Computed values

Q: What does DFT (LDA) give for MgHfN2 in R-3m?
A: The formation enthalpy is -1.82 eV atom⁻¹.

Task: estimate the DFT-r2SCAN result for YAgGa2Al in I-4m2.
Answer: lowest optical-branch frequency at the BZ center (negative for an imaginary mode) 71.47 cm^-1

Q: What does DFT-PBEsol give for KLaO2 (potassium lanthanum oxide) in P63/mmc, No. 194 (remark: doubtful)?
A: The average electron effective mass is 0.99 m_0.

Task: estimate the DFT-r2SCAN result for epsilon-Bi2O3 in Pccn, No. 56.
Answer: mean electronic dielectric constant ε_∞ 5.132 and directionally averaged long-wavelength refractive index 2.265
Measurements on Bi2O3 (P21/c) find a refractive index of 2.45 (at 589 nm).

Task: estimate the DFT-HSE06 result for Mo3Rh2Pt in P4/mmm.
Answer: elastic stiffness c33 503.6 GPa, elastic stiffness c44 199.7 GPa, polycrystalline Poisson's ratio ν (Hill average) 0.267, v_L (polycrystal) 6.362 km s⁻¹, transverse wave speed c_T in a polycrystalline solid 3.585 km s⁻¹ and Θ_D (elastic) 487.3 K

Task: estimate the DFT-PBEsol result for TiRb2Br4Cl2 in I4/mmm, No. 139.
Answer: ε(0) 9.6

Q: What does DFT-PBEsol give for RbAgBr2 in R-3m (on the lattice of RbKBr2) (remark: doubtful: two programs disagree under PBEsol)?
A: The extraordinary minus ordinary refractive index is -0.125.

Task: estimate the DFT-PBEsol result for Ni4Nb4SiGe3 in I4mm, No. 107 (-0.75% uniaxial strain parallel to [110]).
Answer: mean atomic volume 13.8 A^3/atom

Task: estimate the DFT-r2SCAN result for MgZr2Si (magnesium zirconium silicide) in P4/mmm, No. 123.
Answer: volumetric mass density 5.064 g/cc, average nearest-neighbor distance ⟨d_NN⟩ 2.994 angstrom, unit cell dimension a 4.299 angstrom, c lattice constant 4.167 angstrom and ⟨d_NN⟩ (Si site, 12-fold coordination) 3.009 angstrom

Task: estimate the DFT-r2SCAN result for La2Rh2AlSi (lanthanum rhodium aluminum silicide) in P4mm, No. 99 (remark: without LO-TO splitting).
Answer: ω_max(Γ) 323 cm^-1

Q: What does PBEsol+SOC give for FeAgO4 (iron silver oxide) in I-4, No. 82?
A: The DOS within ~0.2 eV of E_F is 0.557 states/eV per atom, the largest local magnetic moment (spin contribution) is 0.710 μ_B and the maximum magnitude of the site-projected orbital moment is 0.015 μ_B.

Q: What does r2SCAN+D3(BJ) give for Al2NP in R3m, No. 160 ((0001)-plane biaxial strain: -1.2%)?
A: The out-of-plane strain ε_⊥ for the (0001) orientation is 0.487 %.